low-density a-InGaZnO4 (ρ = 5.53 g/cm³), In atom (bonded to 6 O at 2.06 to 2.36 Å), defect-free quenched configuration #8 by HSE06 on r2SCAN geometries (remark: such values missed their lab check, which had only other elements; a learned potential made the glass) => quadrupole coupling C_Q of ¹¹⁵In 228 MHz